A15 Cr3Si by DFT-LDA -> average DOS within approximately ±0.4 eV of the Fermi level 0.672 states/eV per atom
CuAgHgGeSe3Te [P1] by r2SCAN+SOC -> average DOS within approximately ±0.4 eV of the Fermi level 0.110 states/eV per atom
orthorhombic InCuAuPt [F222] by HISS -> average DOS within approximately ±0.4 eV of the Fermi level 0.244 states/eV per atom
SnHfNb2S8 [P2/m] by HSE06+D3(BJ) -> average DOS within approximately ±0.4 eV of the Fermi level 0.308 states/eV per atom
orthorhombic Ga2InNi3Ti3 [Amm2] by DFT (PBEsol) -> average DOS within approximately ±0.4 eV of the Fermi level 0.645 states/eV per atom, modulus of rigidity (Hill average) 66.94 GPa, E_VRH 175.2 GPa, highest Γ-point phonon frequency of the simulation cell 281.0 1/cm, ΔH_mix relative to TiNiGa (P-62m) and TiNiIn (P-62m) 4.011 meV per atom, ν (Hill average) 0.309
Mo2O2I7Br [P1] by r2SCAN+rVV10 (remark: doubtful: this method may have relaxed the cell to another structure than the given one) -> average DOS within approximately ±0.4 eV of the Fermi level 0.452 states/eV per atom, modulus of rigidity (Hill average) 7.90 GPa, E_VRH 20.92 GPa
orthorhombic Ga3CdLi2Sc6 [Immm] by DFT (PBEsol) -> average DOS within approximately ±0.4 eV of the Fermi level 0.776 states/eV per atom, modulus of rigidity (Hill average) 44.14 GPa, E_VRH 109.6 GPa, highest Γ-point phonon frequency of the simulation cell 370.4 1/cm, ΔH_mix relative to Sc2CdGa (Fm-3m) and Sc2LiGa (Fm-3m) -7.797 meV per atom, ν (Hill average) 0.241
orthorhombic GaScSe2Te [Imm2] by BEEF-vdW -> average DOS within approximately ±0.4 eV of the Fermi level 0.375 states/eV per atom, ΔH_mix relative to Sc2Se2Te (Immm) and Ga2Se2Te (Immm) 71.09 meV per atom
NiZnAs [F-43m] by LAK -> average DOS within approximately ±0.4 eV of the Fermi level 0.408 states/eV per atom
monoclinic AgSe [C2/m] by r2SCAN+rVV10 -> average DOS within approximately ±0.4 eV of the Fermi level 0.408 states/eV per atom, highest Γ-point phonon frequency of the simulation cell 204.8 1/cm
Hf3ZrH8 [I4/mmm] by r2SCAN meta-GGA -> average DOS within approximately ±0.4 eV of the Fermi level 0.190 states/eV per atom, highest Γ-point phonon frequency of the simulation cell 1407 1/cm, ΔH_mix relative to ZrH2 (I4/mmm) and HfH2 (I4/mmm) -1.235 meV per atom
tetragonal Ru3Pd3Ta2Si4 [I4/mmm] by HISS -> average DOS within approximately ±0.4 eV of the Fermi level 0.457 states/eV per atom, ΔH_mix relative to TaRu3Si2 (P4/mmm) and TaPd3Si2 (P4/mmm) 88.94 meV per atom
tetragonal Ni2CoMn3 [P4/mmm] by DFT (PBEsol) -> average DOS within approximately ±0.4 eV of the Fermi level 0.825 states/eV per atom, spin polarisation near the Fermi level 14.02 %, highest Γ-point phonon frequency of the simulation cell 296.9 1/cm, maximum atom-resolved spin moment 3.441 Bohr magnetons
tetragonal PdSrBaO2Se [I4/mmm] by r2SCAN meta-GGA -> average DOS within approximately ±0.4 eV of the Fermi level 0.655 states/eV per atom, highest Γ-point phonon frequency of the simulation cell 630.0 1/cm
monoclinic BiGa2SbS4 [P2] by HSE06 hybrid DFT -> average DOS within approximately ±0.4 eV of the Fermi level 0.100 states/eV per atom, highest Γ-point phonon frequency of the simulation cell 357.4 1/cm
monoclinic Sn3TaS5Se3 [Pm], in the unit cell of VSn3S5Se3 by vdW-DF-cx -> average DOS within approximately ±0.4 eV of the Fermi level 0.203 states/eV per atom
PtNiSi [P4/nmm] by mBEEF -> average DOS within approximately ±0.4 eV of the Fermi level 0.160 states/eV per atom
monoclinic SnInCu10 [C2/m] by BEEF-vdW -> average DOS within approximately ±0.4 eV of the Fermi level 0.288 states/eV per atom
AlB2-type TaB2 by AM05+SOC -> average DOS within approximately ±0.4 eV of the Fermi level 0.331 states/eV per atom
tetragonal Mo2SrGe2C [P4/mmm] by HSE06 hybrid DFT -> average DOS within approximately ±0.4 eV of the Fermi level 0.288 states/eV per atom, highest Γ-point phonon frequency of the simulation cell 717.1 1/cm
trigonal GeSn2 [P3m1] by vdW-DF-cx -> average DOS within approximately ±0.4 eV of the Fermi level 0.151 states/eV per atom
rhombohedral GaPtMgCaO6 [R3] by r2SCAN-L -> average DOS within approximately ±0.4 eV of the Fermi level 0.492 states/eV per atom, ΔH_mix relative to Mg2PtGaO6 (R3) and Ca2PtGaO6 (R3) 44.17 meV per atom
ZrV5N6 [P-3m1], on the lattice of ZrTi5N6 by r2SCAN meta-GGA -> average DOS within approximately ±0.4 eV of the Fermi level 0.878 states/eV per atom
monoclinic Y6Sb3Te2Se [C2/m] by DFT (PBEsol) -> average DOS within approximately ±0.4 eV of the Fermi level 0.384 states/eV per atom
cubic Ni3RuSi8 [Pm-3m], (001) in-plane biaxial strain of +0.8% by HSE06 hybrid DFT -> average DOS within approximately ±0.4 eV of the Fermi level 0.171 states/eV per atom
trigonal HfCrAs2 [P-3m1], (0001) in-plane biaxial strain of +2% by SCAN -> average DOS within approximately ±0.4 eV of the Fermi level 0.446 states/eV per atom, maximum atom-resolved spin moment 3.264 Bohr magnetons
CuZnAl4 [I41/amd] by DFT-LDA -> average DOS within approximately ±0.4 eV of the Fermi level 0.264 states/eV per atom
monoclinic Tl2SrP2 [C2/m] by DFT-LDA -> average DOS within approximately ±0.4 eV of the Fermi level 0.093 states/eV per atom
orthorhombic PdCu2Co9 [Immm] by r2SCAN meta-GGA -> average DOS within approximately ±0.4 eV of the Fermi level 0.793 states/eV per atom, spin polarisation near the Fermi level -68.51 %, highest Γ-point phonon frequency of the simulation cell 265.1 1/cm, maximum atom-resolved spin moment 2.023 Bohr magnetons, ΔH_mix relative to Co3Pd (I4/mmm) and Co3Cu (I4/mmm) 1.566 meV per atom
monoclinic SnSc2Te [C2/m] by HSE06 hybrid DFT -> average DOS within approximately ±0.4 eV of the Fermi level 0.171 states/eV per atom, highest Γ-point phonon frequency of the simulation cell 224.1 1/cm
FePtNi10 [C2/m] by PBEsol+SOC -> average DOS within approximately ±0.4 eV of the Fermi level 1.309 states/eV per atom, maximum atom-resolved spin moment 2.917 Bohr magnetons, largest single-atom μ_orb (magnitude) 0.096 Bohr magnetons
antiperovskite SnY3C by optB88-vdW -> average DOS within approximately ±0.4 eV of the Fermi level 0.423 states/eV per atom